Computed values

- slab model of the monoclinic Hf₀.₅Zr₀.₅O₂ (1̄11) surface (P21/c, free-standing, 5 cation layers), Hf and Zr in alternate planes, with 1 × (O added as a peroxide) on each face per 44 Å² cell: r2SCAN+rVV10 (remark: not checked against measurements) E_surf (mean of both faces, relative to the crystal and free O2 at 0 K) 1.49 J m⁻², energy with respect to the bulk monoclinic (P21/c) phase and isolated O₂ at 0 K 408.2 meV per cation, peroxide formation energy per added O, referenced to the clean slab and O₂ (negative = exothermic) 0.161 eV, absolute difference in E_vac between the top and bottom surfaces 0.03 eV, shift in bulk-based ionization potential from the bare-slab value (averaged over both surfaces) 0.20 eV
- slab model of the monoclinic ZrO₂ (111) surface (P21/c, free-standing, 5 cation layers), with 3 HCl taken up on each face per 49 Å² cell: one-shot HSE06 on r2SCAN+rVV10 orbitals and geometries (remark: not checked against measurements) E_surf (mean of both faces, relative to the crystal and free HCl at 0 K) 0.09 J m⁻², energy with respect to the bulk monoclinic (P21/c) phase and isolated HCl at 0 K 28.9 meV per cation, energy of adsorption on the initially bare film, per HCl (negative when energetically favoured) -1.181 eV
- polar o-phase (Pca21) HfO₂ (110) film with 8 layers of metal ions and vacuum on both sides, polar axis c, with 1 H2O taken up on each face per 36 Å² cell: PBEsol on r2SCAN+rVV10 geometries (remark: the same calculation in r2SCAN+rVV10 missed its lab check) E_surf (mean of both faces, relative to the crystal and free H2O at 0 K) 0.76 J m⁻², energy of adsorption on the initially bare film, per H₂O (negative when energetically favoured) -2.111 eV